Task: estimate the r2SCAN result for La5Ni5Zn2 in C2/m.
Answer: L* 79, CIELAB a* (+ red, − green) 0.00, CIE b* -1 and C*ab 1

Task: estimate the r2SCAN result for LaAl3Ge2 in P63/mmc.
Answer: Im ε_inter at ħω = 0.5 eV 169, Im ε_inter at ħω = 0.75 eV 86, Im ε_inter at ħω = 1 eV 54, Im ε_inter at ħω = 1.25 eV 45, Im ε_inter at ħω = 1.5 eV 30 and Im ε_inter at ħω = 2 eV 18

Q: What does HSE06 give for Ba3O9V2Zr in C2?
A: The computed minimum direct energy gap is 2.56 eV.

Task: estimate the r²SCAN+U shifted to the HSE06 gap result for Co2Fe3O24P6Te in P1.
Answer: refractive index n (λ → ∞) 1.86, ion-clamped dielectric constant 3.46, 589 nm refractive index 1.97, long-wavelength birefringence 0.020, 589 nm birefringence 0.065 and energy at which direct absorption first reaches 1 per micrometre 2.32 eV